{"compound": "Au₄Y₃Ca", "space_group": "R-3m", "method": "r²SCAN", "bulk modulus B [GPa]": 83}
{"compound": "NiCoTiSi", "space_group": "F-43m", "method": "r²SCAN+SOC", "anisotropy constant K [MJ/m³]": -0.41, "magnetic anisotropy energy (MAE) [meV per magnetic atom]": -0.12}
{"compound": "Zn₆AuPtBa₂", "space_group": "Fm-3m", "method": "r²SCAN", "Drude plasma energy ħΩ_p [eV]": 3.31, "vF,rms [×10⁵ m/s]": 4.32, "ρλ [×10⁻¹⁶ Ω m²]": 22.1, "degree of spin polarization of the current [%]": 22}
{"compound": "Tb2Ru2O7", "space_group": "Fd-3m", "method": "r²SCAN", "mean Bader atomic volume of terbium [Å³]": 13.3, "mean Bader atomic volume of ruthenium [Å³]": 11.1, "mean Bader atomic volume of oxygen [Å³]": 11.8}
{"compound": "C₁₆H₁₄I₂N₂", "space_group": "P2₁/c", "method": "HSE", "calculated Eg (direct) [eV]": 3.95, "calculated electronic band gap Eg with SOC included [eV]": 3.84, "calculated smallest direct gap including spin–orbit coupling (SOC) [eV]": 3.84}
{"compound": "MnTaB₄", "space_group": "P6/mmm", "method": "r²SCAN", "tantalum 5d density of states at the Fermi energy per eV per tantalum atom": 0.50, "manganese 3d density of states at the Fermi energy per eV per manganese atom": 0.67, "boron 2p density of states at the Fermi energy per eV per boron atom": 0.10}
{"compound": "Na2SrThTe4", "space_group": "P2/m", "method": "r²SCAN+rVV10 shifted to the HSE06 gap", "refractive index for 589 nm light polarised at an angle of 44° to the a-axis": 2.71, "principal refractive index at 589 nm (axis inclined 25° to c)": 2.91, "refractive index n along [010] at λ = 589 nm": 2.92}
{"compound": "Ga3Cl7", "space_group": "Pna21", "method": "r²SCAN+rVV10", "hole effective mass along the a axis [m0]": 2.7, "m*h,b [m0]": 3.3, "effective hole mass along the crystallographic c axis [m0]": 3.3}
{"compound": "Mn₆MgSr₈O₂₀", "space_group": "P1", "method": "HSE", "calculated bandgap energy [eV]": 2.82}
{"compound": "HgKSbS₃", "space_group": "C2/c", "method": "r²SCAN+rVV10", "C11 [GPa]": 35.6, "C12 [GPa]": 21.5, "C13 [GPa]": 16.9, "C22 [GPa]": 28.0, "C23 [GPa]": 8.6, "C33 [GPa]": 45.5}
{"compound": "Pt₃NiV₂", "space_group": "Cmmm", "method": "r²SCAN", "minimum Ni–Pt interatomic distance [Å]": 2.68, "minimum V–Pt interatomic distance [Å]": 2.69}
{"compound": "CsSrUCl6", "space_group": "P-31c", "method": "r²SCAN+U", "Cs 5p electron count per atom (filled states)": 6.0, "VBM-referenced center of mass of the occupied Cs 5p partial DOS [eV]": -8.85, "U 6d electron count per atom (filled states)": 1.6, "U 5f electron count per atom (filled states)": 3.2, "VBM-referenced center of mass of the occupied U 5f partial DOS [eV]": -0.05, "Cl 3p electron count per atom (filled states)": 5.6}